First-principles data

r2SCAN predicts that Th3P4-type Th3As4 (temperature: 300, grain: 20) has a lattice thermal conductivity along the most conductive direction at room temperature (BTE, r2SCAN) of 3.26 W m⁻¹ K⁻¹, an average LTC at room temperature excluding isotope scattering, from r2SCAN Boltzmann transport calculations of 3.26 W m⁻¹ K⁻¹, a Γ_4ph/Γ_total of heat-carrying phonons at room temperature (r2SCAN, BTE) of 3.9 %, a phonon mean free path at 50% cumulative lattice thermal conductivity at room temperature (BTE, r2SCAN) of 28.9 nm, a lattice thermal conductivity κ_a at room temperature from r2SCAN BTE calculations of 3.26 W m⁻¹ K⁻¹ and a κ_L along b at room temperature (r2SCAN, phonon BTE) of 3.26 W m⁻¹ K⁻¹. Measurements on it find a thermal conductivity of 5.44 W/(m K). r2SCAN predicts that Zn3TeS2 (No. 9) has a lattice thermal conductivity along the most conductive direction at room temperature (BTE, r2SCAN) of 14.77 W m⁻¹ K⁻¹. r2SCAN predicts that YTaRu4Sn2 (No. 141) (temperature: 300) (remark: without scattering by electrons) has a lattice thermal conductivity along the most conductive direction at room temperature (BTE, r2SCAN) of 9.38 W m⁻¹ K⁻¹, an average LTC at room temperature excluding isotope scattering, from r2SCAN Boltzmann transport calculations of 9.94 W m⁻¹ K⁻¹, a lattice thermal conductivity κ_a at room temperature from r2SCAN BTE calculations of 9.38 W m⁻¹ K⁻¹, a κ_L along b at room temperature (r2SCAN, phonon BTE) of 9.38 W m⁻¹ K⁻¹ and a lattice thermal conductivity κ_L in the c direction at room temperature from the phonon BTE with the r2SCAN functional of 8.71 W m⁻¹ K⁻¹. r²SCAN+rVV10 gives orthorhombic magnesium silicon nitride a lattice thermal conductivity along the most conductive direction at room temperature (BTE, r2SCAN) of 62.59 W m⁻¹ K⁻¹. r²SCAN+rVV10 gives B3 magnesium selenide (temperature: 300) a lattice thermal conductivity along the most conductive direction at room temperature (BTE, r2SCAN) of 25.37 W m⁻¹ K⁻¹, an average LTC at room temperature excluding isotope scattering, from r2SCAN Boltzmann transport calculations of 27.91 W m⁻¹ K⁻¹, a Γ_4ph/Γ_total of heat-carrying phonons at room temperature (r2SCAN, BTE) of 16.4 %, a phonon mean free path at 50% cumulative lattice thermal conductivity at room temperature (BTE, r2SCAN) of 84.1 nm, a lattice thermal conductivity κ_a at room temperature from r2SCAN BTE calculations of 25.37 W m⁻¹ K⁻¹ and a κ_L along b at room temperature (r2SCAN, phonon BTE) of 25.37 W m⁻¹ K⁻¹. r2SCAN gives beta-boron trioxide (No. 36) (temperature: 300) a lattice thermal conductivity along the most conductive direction at room temperature (BTE, r2SCAN) of 117.39 W m⁻¹ K⁻¹, an average LTC at room temperature excluding isotope scattering, from r2SCAN Boltzmann transport calculations of 112.50 W m⁻¹ K⁻¹, a Γ_4ph/Γ_total of heat-carrying phonons at room temperature (r2SCAN, BTE) of 2.2 %, a phonon mean free path at 50% cumulative lattice thermal conductivity at room temperature (BTE, r2SCAN) of 163.0 nm, a lattice thermal conductivity κ_a at room temperature from r2SCAN BTE calculations of 117.39 W m⁻¹ K⁻¹ and a κ_L along b at room temperature (r2SCAN, phonon BTE) of 98.46 W m⁻¹ K⁻¹. Experimentally, B2O3 (amorphous) has a thermal conductivity of 0.52 W/(m K) (298 K, hot-wire). r2SCAN gives Co4Al2O9 (P-3c1) (temperature: 300) a lattice thermal conductivity along the most conductive direction at room temperature (BTE, r2SCAN) of 45.42 W m⁻¹ K⁻¹, an average LTC at room temperature excluding isotope scattering, from r2SCAN Boltzmann transport calculations of 44.29 W m⁻¹ K⁻¹, a Γ_4ph/Γ_total of heat-carrying phonons at room temperature (r2SCAN, BTE) of 1.4 %, a phonon mean free path at 50% cumulative lattice thermal conductivity at room temperature (BTE, r2SCAN) of 131.5 nm, a lattice thermal conductivity κ_a at room temperature from r2SCAN BTE calculations of 45.42 W m⁻¹ K⁻¹ and a κ_L along b at room temperature (r2SCAN, phonon BTE) of 45.42 W m⁻¹ K⁻¹. r2SCAN gives HfOSe (No. 198) (temperature: 300) a lattice thermal conductivity along the most conductive direction at room temperature (BTE, r2SCAN) of 7.95 W m⁻¹ K⁻¹, an average LTC at room temperature excluding isotope scattering, from r2SCAN Boltzmann transport calculations of 8.13 W m⁻¹ K⁻¹, a Γ_4ph/Γ_total of heat-carrying phonons at room temperature (r2SCAN, BTE) of 3.0 %, a phonon mean free path at 50% cumulative lattice thermal conductivity at room temperature (BTE, r2SCAN) of 58.3 nm, a lattice thermal conductivity κ_a at room temperature from r2SCAN BTE calculations of 7.95 W m⁻¹ K⁻¹ and a κ_L along b at room temperature (r2SCAN, phonon BTE) of 7.95 W m⁻¹ K⁻¹. r2SCAN gives aluminum tetraoxycarbide (No. 36) a lattice thermal conductivity along the most conductive direction at room temperature (BTE, r2SCAN) of 59.75 W m⁻¹ K⁻¹. r2SCAN predicts that LaGaTeO6 (No. 149) (temperature: 300) has a lattice thermal conductivity along the most conductive direction at room temperature (BTE, r2SCAN) of 7.53 W m⁻¹ K⁻¹, an average LTC at room temperature excluding isotope scattering, from r2SCAN Boltzmann transport calculations of 7.21 W m⁻¹ K⁻¹, a Γ_4ph/Γ_total of heat-carrying phonons at room temperature (r2SCAN, BTE) of 4.0 %, a phonon mean free path at 50% cumulative lattice thermal conductivity at room temperature (BTE, r2SCAN) of 28.8 nm, a lattice thermal conductivity κ_a at room temperature from r2SCAN BTE calculations of 7.53 W m⁻¹ K⁻¹ and a κ_L along b at room temperature (r2SCAN, phonon BTE) of 7.53 W m⁻¹ K⁻¹. r2SCAN gives SrZn2N2 (No. 164) a lattice thermal conductivity along the most conductive direction at room temperature (BTE, r2SCAN) of 8.93 W m⁻¹ K⁻¹. r2SCAN predicts that AgAs2 (No. 14) (temperature: 300) has a lattice thermal conductivity along the most conductive direction at room temperature (BTE, r2SCAN) of 1.21 W m⁻¹ K⁻¹, an average LTC at room temperature excluding isotope scattering, from r2SCAN Boltzmann transport calculations of 0.93 W m⁻¹ K⁻¹, a Γ_4ph/Γ_total of heat-carrying phonons at room temperature (r2SCAN, BTE) of 15.3 %, a phonon mean free path at 50% cumulative lattice thermal conductivity at room temperature (BTE, r2SCAN) of 28.3 nm, a lattice thermal conductivity κ_a at room temperature from r2SCAN BTE calculations of 0.95 W m⁻¹ K⁻¹ and a κ_L along b at room temperature (r2SCAN, phonon BTE) of 0.85 W m⁻¹ K⁻¹. r2SCAN gives orthorhombic ZnSnN2 (Pna21) (temperature: 300) a lattice thermal conductivity along the most conductive direction at room temperature (BTE, r2SCAN) of 47.21 W m⁻¹ K⁻¹, an average LTC at room temperature excluding isotope scattering, from r2SCAN Boltzmann transport calculations of 53.34 W m⁻¹ K⁻¹, a Γ_4ph/Γ_total of heat-carrying phonons at room temperature (r2SCAN, BTE) of 5.6 %, a phonon mean free path at 50% cumulative lattice thermal conductivity at room temperature (BTE, r2SCAN) of 283.5 nm, a lattice thermal conductivity κ_a at room temperature from r2SCAN BTE calculations of 45.27 W m⁻¹ K⁻¹ and a κ_L along b at room temperature (r2SCAN, phonon BTE) of 44.41 W m⁻¹ K⁻¹. r2SCAN gives MgAl2Nb4O10 (No. 58) (temperature: 300) a lattice thermal conductivity along the most conductive direction at room temperature (BTE, r2SCAN) of 56.83 W m⁻¹ K⁻¹, an average LTC at room temperature excluding isotope scattering, from r2SCAN Boltzmann transport calculations of 34.48 W m⁻¹ K⁻¹, a Γ_4ph/Γ_total of heat-carrying phonons at room temperature (r2SCAN, BTE) of 2.6 %, a phonon mean free path at 50% cumulative lattice thermal conductivity at room temperature (BTE, r2SCAN) of 52.5 nm, a lattice thermal conductivity κ_a at room temperature from r2SCAN BTE calculations of 39.88 W m⁻¹ K⁻¹ and a κ_L along b at room temperature (r2SCAN, phonon BTE) of 5.66 W m⁻¹ K⁻¹. r²SCAN+rVV10 gives MgZnSe2 (No. 160) (temperature: 300) a lattice thermal conductivity along the most conductive direction at room temperature (BTE, r2SCAN) of 13.05 W m⁻¹ K⁻¹, an average LTC at room temperature excluding isotope scattering, from r2SCAN Boltzmann transport calculations of 12.84 W m⁻¹ K⁻¹, a Γ_4ph/Γ_total of heat-carrying phonons at room temperature (r2SCAN, BTE) of 17.1 %, a phonon mean free path at 50% cumulative lattice thermal conductivity at room temperature (BTE, r2SCAN) of 59.3 nm, a lattice thermal conductivity κ_a at room temperature from r2SCAN BTE calculations of 13.05 W m⁻¹ K⁻¹ and a κ_L along b at room temperature (r2SCAN, phonon BTE) of 13.05 W m⁻¹ K⁻¹. r2SCAN predicts that Be7SiN6 (No. 25) (temperature: 300) has a lattice thermal conductivity along the most conductive direction at room temperature (BTE, r2SCAN) of 51.99 W m⁻¹ K⁻¹, an average LTC at room temperature excluding isotope scattering, from r2SCAN Boltzmann transport calculations of 37.54 W m⁻¹ K⁻¹, a Γ_4ph/Γ_total of heat-carrying phonons at room temperature (r2SCAN, BTE) of 4.5 %, a phonon mean free path at 50% cumulative lattice thermal conductivity at room temperature (BTE, r2SCAN) of 50.3 nm, a lattice thermal conductivity κ_a at room temperature from r2SCAN BTE calculations of 51.99 W m⁻¹ K⁻¹ and a κ_L along b at room temperature (r2SCAN, phonon BTE) of 33.94 W m⁻¹ K⁻¹. r2SCAN gives AgZn3AuO5 (No. 8) (temperature: 300) a lattice thermal conductivity along the most conductive direction at room temperature (BTE, r2SCAN) of 24.25 W m⁻¹ K⁻¹, an average LTC at room temperature excluding isotope scattering, from r2SCAN Boltzmann transport calculations of 14.93 W m⁻¹ K⁻¹, a Γ_4ph/Γ_total of heat-carrying phonons at room temperature (r2SCAN, BTE) of 15.0 %, a phonon mean free path at 50% cumulative lattice thermal conductivity at room temperature (BTE, r2SCAN) of 30.5 nm, a lattice thermal conductivity κ_a at room temperature from r2SCAN BTE calculations of 10.79 W m⁻¹ K⁻¹ and a κ_L along b at room temperature (r2SCAN, phonon BTE) of 24.25 W m⁻¹ K⁻¹. r2SCAN gives Al11O15N (No. 1) a lattice thermal conductivity along the most conductive direction at room temperature (BTE, r2SCAN) of 30.17 W m⁻¹ K⁻¹. r²SCAN+rVV10 gives Cu2TiSe3 (No. 21) (temperature: 300) a lattice thermal conductivity along the most conductive direction at room temperature (BTE, r2SCAN) of 2.01 W m⁻¹ K⁻¹, an average LTC at room temperature excluding isotope scattering, from r2SCAN Boltzmann transport calculations of 1.49 W m⁻¹ K⁻¹, a Γ_4ph/Γ_total of heat-carrying phonons at room temperature (r2SCAN, BTE) of 22.8 %, a phonon mean free path at 50% cumulative lattice thermal conductivity at room temperature (BTE, r2SCAN) of 39.6 nm, a lattice thermal conductivity κ_a at room temperature from r2SCAN BTE calculations of 1.64 W m⁻¹ K⁻¹ and a κ_L along b at room temperature (r2SCAN, phonon BTE) of 2.01 W m⁻¹ K⁻¹. r²SCAN+rVV10 gives MgGa2SnAs4 (No. 121) a lattice thermal conductivity along the most conductive direction at room temperature (BTE, r2SCAN) of 16.33 W m⁻¹ K⁻¹. r2SCAN predicts that AgGaSnSiP4 (No. 7) (temperature: 300, grain: 50) has a lattice thermal conductivity along the most conductive direction at room temperature (BTE, r2SCAN) of 13.13 W m⁻¹ K⁻¹, an average LTC at room temperature excluding isotope scattering, from r2SCAN Boltzmann transport calculations of 12.57 W m⁻¹ K⁻¹, a Γ_4ph/Γ_total of heat-carrying phonons at room temperature (r2SCAN, BTE) of 10.4 %, a phonon mean free path at 50% cumulative lattice thermal conductivity at room temperature (BTE, r2SCAN) of 500.8 nm, a lattice thermal conductivity κ_a at room temperature from r2SCAN BTE calculations of 13.12 W m⁻¹ K⁻¹ and a κ_L along b at room temperature (r2SCAN, phonon BTE) of 11.79 W m⁻¹ K⁻¹. r²SCAN+rVV10 gives K2Sr6Cd7Ge39 (No. 146) (temperature: 300) a lattice thermal conductivity along the most conductive direction at room temperature (BTE, r2SCAN) of 0.45 W m⁻¹ K⁻¹, an average LTC at room temperature excluding isotope scattering, from r2SCAN Boltzmann transport calculations of 0.45 W m⁻¹ K⁻¹, a Γ_4ph/Γ_total of heat-carrying phonons at room temperature (r2SCAN, BTE) of 14.9 %, a phonon mean free path at 50% cumulative lattice thermal conductivity at room temperature (BTE, r2SCAN) of 10.5 nm, a lattice thermal conductivity κ_a at room temperature from r2SCAN BTE calculations of 0.44 W m⁻¹ K⁻¹ and a κ_L along b at room temperature (r2SCAN, phonon BTE) of 0.44 W m⁻¹ K⁻¹. r2SCAN gives rock-salt calcium sulphide (No. 225) (temperature: 300) a lattice thermal conductivity along the most conductive direction at room temperature (BTE, r2SCAN) of 27.10 W m⁻¹ K⁻¹, an average LTC at room temperature excluding isotope scattering, from r2SCAN Boltzmann transport calculations of 29.31 W m⁻¹ K⁻¹, a Γ_4ph/Γ_total of heat-carrying phonons at room temperature (r2SCAN, BTE) of 17.0 %, a phonon mean free path at 50% cumulative lattice thermal conductivity at room temperature (BTE, r2SCAN) of 42.1 nm, a lattice thermal conductivity κ_a at room temperature from r2SCAN BTE calculations of 27.10 W m⁻¹ K⁻¹ and a κ_L along b at room temperature (r2SCAN, phonon BTE) of 27.10 W m⁻¹ K⁻¹. r2SCAN predicts that LiHfPdIn (No. 216) (temperature: 300) has a lattice thermal conductivity along the most conductive direction at room temperature (BTE, r2SCAN) of 11.61 W m⁻¹ K⁻¹, an average LTC at room temperature excluding isotope scattering, from r2SCAN Boltzmann transport calculations of 12.03 W m⁻¹ K⁻¹, a Γ_4ph/Γ_total of heat-carrying phonons at room temperature (r2SCAN, BTE) of 13.9 %, a phonon mean free path at 50% cumulative lattice thermal conductivity at room temperature (BTE, r2SCAN) of 32.5 nm, a lattice thermal conductivity κ_a at room temperature from r2SCAN BTE calculations of 11.61 W m⁻¹ K⁻¹ and a κ_L along b at room temperature (r2SCAN, phonon BTE) of 11.61 W m⁻¹ K⁻¹. r2SCAN predicts that Al2SbAs (No. 122) (temperature: 300) has a lattice thermal conductivity along the most conductive direction at room temperature (BTE, r2SCAN) of 45.17 W m⁻¹ K⁻¹, an average LTC at room temperature excluding isotope scattering, from r2SCAN Boltzmann transport calculations of 44.74 W m⁻¹ K⁻¹, a Γ_4ph/Γ_total of heat-carrying phonons at room temperature (r2SCAN, BTE) of 15.0 %, a phonon mean free path at 50% cumulative lattice thermal conductivity at room temperature (BTE, r2SCAN) of 393.3 nm, a lattice thermal conductivity κ_a at room temperature from r2SCAN BTE calculations of 45.17 W m⁻¹ K⁻¹ and a κ_L along b at room temperature (r2SCAN, phonon BTE) of 45.17 W m⁻¹ K⁻¹. r²SCAN+rVV10 gives ZrSnTe3 (No. 62) a lattice thermal conductivity along the most conductive direction at room temperature (BTE, r2SCAN) of 2.21 W m⁻¹ K⁻¹. r²SCAN+rVV10 predicts that Mg2SeS (No. 166) (temperature: 300) has a lattice thermal conductivity along the most conductive direction at room temperature (BTE, r2SCAN) of 6.00 W m⁻¹ K⁻¹, an average LTC at room temperature excluding isotope scattering, from r2SCAN Boltzmann transport calculations of 6.19 W m⁻¹ K⁻¹, a Γ_4ph/Γ_total of heat-carrying phonons at room temperature (r2SCAN, BTE) of 11.3 %, a phonon mean free path at 50% cumulative lattice thermal conductivity at room temperature (BTE, r2SCAN) of 15.1 nm, a lattice thermal conductivity κ_a at room temperature from r2SCAN BTE calculations of 6.00 W m⁻¹ K⁻¹ and a κ_L along b at room temperature (r2SCAN, phonon BTE) of 6.00 W m⁻¹ K⁻¹. r2SCAN predicts that BeBON (No. 160) (temperature: 300) has a lattice thermal conductivity along the most conductive direction at room temperature (BTE, r2SCAN) of 469.86 W m⁻¹ K⁻¹, an average LTC at room temperature excluding isotope scattering, from r2SCAN Boltzmann transport calculations of 464.14 W m⁻¹ K⁻¹, a Γ_4ph/Γ_total of heat-carrying phonons at room temperature (r2SCAN, BTE) of 3.6 %, a phonon mean free path at 50% cumulative lattice thermal conductivity at room temperature (BTE, r2SCAN) of 144.9 nm, a lattice thermal conductivity κ_a at room temperature from r2SCAN BTE calculations of 469.86 W m⁻¹ K⁻¹ and a κ_L along b at room temperature (r2SCAN, phonon BTE) of 469.86 W m⁻¹ K⁻¹. r2SCAN gives LiAgIn2Te4 (No. 121) (temperature: 300) a lattice thermal conductivity along the most conductive direction at room temperature (BTE, r2SCAN) of 2.80 W m⁻¹ K⁻¹, an average LTC at room temperature excluding isotope scattering, from r2SCAN Boltzmann transport calculations of 2.56 W m⁻¹ K⁻¹, a 4ph share of heat-carrying phonon scattering at room temperature in r2SCAN of 30 %, a phonon mean free path at 50% cumulative lattice thermal conductivity at room temperature (BTE, r2SCAN) of 79.5 nm, a lattice thermal conductivity κ_a at room temperature from r2SCAN BTE calculations of 2.80 W m⁻¹ K⁻¹ and a κ_L along b at room temperature (r2SCAN, phonon BTE) of 2.80 W m⁻¹ K⁻¹. r2SCAN gives aluminium arsenate (No. 65) (temperature: 300) a lattice thermal conductivity along the most conductive direction at room temperature (BTE, r2SCAN) of 68.95 W m⁻¹ K⁻¹, an average LTC at room temperature excluding isotope scattering, from r2SCAN Boltzmann transport calculations of 48.98 W m⁻¹ K⁻¹, a Γ_4ph/Γ_total of heat-carrying phonons at room temperature (r2SCAN, BTE) of 3.4 %, a phonon mean free path at 50% cumulative lattice thermal conductivity at room temperature (BTE, r2SCAN) of 67.5 nm, a lattice thermal conductivity κ_a at room temperature from r2SCAN BTE calculations of 25.65 W m⁻¹ K⁻¹ and a κ_L along b at room temperature (r2SCAN, phonon BTE) of 52.06 W m⁻¹ K⁻¹. r2SCAN gives Li2ScMgSnSb (No. 160) (temperature: 300, grain: 50) a lattice thermal conductivity along the most conductive direction at room temperature (BTE, r2SCAN) of 11.36 W m⁻¹ K⁻¹, an average LTC at room temperature excluding isotope scattering, from r2SCAN Boltzmann transport calculations of 11.16 W m⁻¹ K⁻¹, a Γ_4ph/Γ_total of heat-carrying phonons at room temperature (r2SCAN, BTE) of 13.3 %, a phonon mean free path at 50% cumulative lattice thermal conductivity at room temperature (BTE, r2SCAN) of 152.9 nm, a lattice thermal conductivity κ_a at room temperature from r2SCAN BTE calculations of 11.36 W m⁻¹ K⁻¹ and a κ_L along b at room temperature (r2SCAN, phonon BTE) of 11.36 W m⁻¹ K⁻¹. r²SCAN+rVV10 predicts that CuIn3Se5 (No. 1) has a lattice thermal conductivity along the most conductive direction at room temperature (BTE, r2SCAN) of 3.61 W m⁻¹ K⁻¹.